Calculated properties

Within r²SCAN, crystalline Ni/HfO<sub>2</sub>, with 7 O/nm² at the interface (remark: a learned potential made the glass) is found to have a work function Φ of the detached electrode of 6.423 eV and an unrelaxed work of separation of 2.128 J/m².

Ge in place of Si at the interface of PtSi(001) on Si(001) (0.84×10¹⁴ per cm²) was studied in r²SCAN (remark: the Fermi level reaches a band edge; an idealized interface; this method failed its lab check), where its electron injection barrier at the contact equals 0.74 eV and its Schottky barrier height for holes equals 0.04 eV.

the Al(100)–ML InSe interface was studied in r2SCAN+rVV10, where its unrelaxed work of separation W<sub>sep</sub> equals 0.298 J/m², its interlayer distance equals 3.312 Å, its work function Φ of the contact equals 4.403 eV and its sheet-induced vacuum level shift equals 0.030 eV.

FeB<sub>4</sub>/In<sub>2</sub>AsP(001) was studied in r2SCAN with HSE06 band edges (remark: this method failed its lab check), where its electron injection barrier equals 0.07 eV and its hole injection barrier equals 0.68 eV.

Within r2SCAN+rVV10, Fm-3m Pb(100) on R-3m BaSiF6(10-10) is found to have a minimum interfacial distance of 3.07 Å and a dipole-induced potential shift at the interface of 0.02 eV.

Within r2SCAN+rVV10, β-YF3-type YF<sub>3</sub>(111) with a Sb(0001) overlayer is found to have an interfacial distance of 2.29 Å.

Within r2SCAN+rVV10 with HSE06 band edges, the Pd(100)–ML SnSe<sub>2</sub> interface (remark: the sheet didn't stay whole; this method failed a lab check: a barrier's change between two contacts, against spectra) is found to have an electron injection barrier of 0.132 eV and a hole injection barrier of 1.303 eV.

Within r²SCAN, C substituting for N at the TiN(111)/GaN(10-10) interface (3.03×10¹⁴ cm⁻²) (remark: a lone dopant may differ; an idealized interface; this method failed its lab check on Si and Ge) is found to have a ΔSBH for electrons (doped − undoped) of 0.19 eV.

MoIr<sub>3</sub>/In<sub>2</sub>AsP(110) was studied in r²SCAN, where its interfacial energy γ equals 1.15 J/m².

Within r2SCAN+rVV10, Pt<sub>5</sub>Se<sub>4</sub>(001) with a HfB<sub>2</sub>(10-11) overlayer is found to have an interface separation energy of 1.89 J/m², a minimum interfacial distance of 2.13 Å and a Φ(film) − Φ(substrate) of -0.98 eV.

Within r²SCAN, PtTi/HfO<sub>2</sub> (remark: a learned potential made the glass; this method failed a lab check: effective work function on HfO₂) is found to have a Φ<sub>m</sub>,eff of 3.775 eV.

Within r²SCAN, MoTi/ZrO<sub>2</sub> (remark: a learned potential made the glass; this method failed a lab check: effective work function on HfO₂) is found to have a Φ<sub>m</sub>,eff of 3.839 eV.